First-principles data

At the DD-RSH-CAM level, O$_\text{i}$ in In$_{4}$AsP$_{3}$ [P-43m, No. 215] (chemically ordered alloy) shows a shortest O–P bond length, q = 0 of 1.56 Å.